First-principles data

Q: What does r2SCAN meta-GGA give for Al3AsS6 [R3]?
A: The density is 2.37 g cm⁻³, the E$_{hull}$ (compound itself excluded from the hull) is 108 meV per atom and the E$_{coh}$ per atom is 4.00 eV/atom.

Task: estimate the r2SCAN meta-GGA result for ordered K$_{0.5}$Li$_{0.5}$F [No. 122].
Answer: density 2.53 g cm⁻³, E$_{hull}$ (compound itself excluded from the hull) 53 meV per atom and E$_{coh}$ per atom 4.04 eV/atom